With AM05, we obtain for tetragonal AlNbO4 in I-4m2, #119 a calculated electronic band gap of 1.74 eV.
Calculations on orthorhombic InAl3AsP3 in Amm2, #38 with CAM-B3LYP yield a calculated min. direct gap of 4.546 eV.